First-principles data

When YGaN2 (R-3m) is calculated with PET-OMAD-S+D3(BJ) (machine-learned potential) (remark: doubtful: the cell is unstable against strain in DFT), the modulus of rigidity (Hill average) is 50.44 GPa, the VRH Young's modulus is 138.5 GPa, the C11 is 306.6 GPa, the C12 is 143.6 GPa, the C13 is 96.94 GPa and the C33 is 342.9 GPa.

We ran PET-OMAD-S (machine-learned potential) on Li2PtIn (F-43m) and found that its modulus of rigidity (Hill average) is 20.99 GPa, its VRH Young's modulus is 57.78 GPa, its C11 is 87.09 GPa, its C12 is 73.48 GPa, its C44 is 42.55 GPa and its Poisson's ratio (Voigt–Reuss–Hill average) is 0.377.

We ran PET-MAD-S 1.6 (machine-learned potential) on Al2NP (R3m) and found that its modulus of rigidity (Hill average) is 68.59 GPa, its VRH Young's modulus is 173.2 GPa, its C11 is 207.1 GPa, its C12 is 60.41 GPa, its C13 is 70.66 GPa and its C33 is 293.7 GPa.

When ordered PbTe0.5S0.5 (P4/mmm) is calculated with GGA-PBE, the modulus of rigidity (Hill average) is 25.78 GPa, the VRH Young's modulus is 64.63 GPa, the C11 is 77.60 GPa, the C12 is 43.90 GPa and the C13 is 9.82 GPa.